Simulation summary

Formula, Symmetry, System, Method, Remark, Result
Na2Cu(SO4)2, P-1, -, r2SCAN+U+rVV10, -, shear modulus 17 GPa; E 43 GPa
Y2O(SeO3)2, I4/m, -, r²SCAN, -, shear modulus 14 GPa; E 34 GPa
CuHgBeGaTe4, I-4, (110) slab, r2SCAN+rVV10, may be polar, surface energy γ 0.48 J m-2
KPt2, P6/mmm, -, r2SCAN+rVV10, -, D_calc 9.20 g/cm^3; energy relative to competing phases 418 meV atom⁻¹; cohesive energy (E_coh) 4.23 eV atom⁻¹; D(E_F) 0.94 per eV per atom